Computed values

| Formula | Functional | Ti-P bond length to the leaving ligand in the reactant [Å] | Σ(Wiberg-Mayer bond orders) to the leaving ligand | Reciprocal of the compliance constant of the bond that breaks [N/m] | q_Bader(LG), reactant (LG = leaving group) [e] | Vertical electronic dissociation energy (unrelaxed fragments) [kJ/mol] |
|---|---|---|---|---|---|---|
| gas-phase reaction TiCl4(PMe3) → TiCl4 + PMe3 | PBE0-D3(BJ) | 2.609 | 0.46 | 91 | 0.21 | 146 |
| gas-phase reaction TiCl4(PH3) → TiCl4 + PH3 | PBE0-D3(BJ) | 2.692 | 0.37 | 44 | 0.12 | 67 |
| the gas-phase reaction Ti(OMe)4(PMe3) → Ti(OMe)4 + PMe3 | PBE0-D3(BJ) | 2.760 | 0.28 | 40 | 0.11 | 77 |